## Cu₂InSn in #26
r2SCAN+SOC results
remark: doubtful: it includes the strain energy of another functional's geometry
relative energy E_rel (reference: Pmmn structure): 54.60 meV per atom

## C₁₂H₁₀CuN₁₂ in #2
r2SCAN+D3(BJ) results
ΔE_f: 0.04 eV/atom

## Co₃GaGe₂ in #191
HSE06 hybrid DFT results
net magnetic moment μ: 0.21 μB per atom

## Ni₂Mo₂Si₃Ge in #99
r2SCAN meta-GGA results
DOS within ~0.2 eV of E_F: 0.681 states/eV per atom